As1 Ba1 Fe1 O6 (P312, No. 149) / r²SCAN+rVV10 (remark: not the ground state) / mean electron effective mass: 1.28 m_e
ordered In0.5Al0.5N (R-3m, No. 166), +2.4% biaxial strain in the (0001) plane / PET-OMAD-S+D3(BJ) (machine-learned potential) / mean lattice thermal conductivity at 300 K: 8.756 W/(m K) / lattice thermal conductivity across the c axis at 300 K: 7.940 W/(m K) / lattice thermal conductivity along the c axis at 300 K: 10.39 W/(m K) / mean lattice thermal conductivity at 300 K with a single isotope of each element: 8.762 W/(m K)